Computed values

TiN (titanium mononitride), (001) surface plane, thickness t = 18.9 Å by LDA (remark: doubtful: it includes the strain energy of another functional's geometry) -> surface formation energy 1.73 J m⁻²
η-AuSn4 [Ccce], (110) surface, 8.6 Å film by r²SCAN -> surface formation energy 0.40 J m⁻²
c-boron nitride(110) surface, thickness t = 3.8 Å by PBE -> surface formation energy 3.05 J m⁻²
SnCrO4(100) surface [Cmmm, orthorhombic], thickness t = 9.8 Å by PET-OMat-S (machine-learned potential) -> surface formation energy 1.02 J m⁻²